DFT results

crystal; symmetry; case; functional; net spin magnetization summed over all C sites [electrons]; net spin magnetization summed over all Ge sites [electrons]; net spin magnetization summed over all Si sites [electrons]
4H-SiC; P6₃mc, No. 186; Ge_Si-V_C complex, 4H polytype, charge -1, spin 1/2, on the hexagonal site of C and the hexagonal site of Si, about C1 symmetry; r²SCAN on HSE06 geometries; 0.30; 0.08; 0.61